Calculated properties

Crystal  Functional  Calculated min. direct gap [eV]  expt.
ferroelectric LiTaO₃  r2SCAN  4.256  smallest direct gap 4.9 eV (298 K)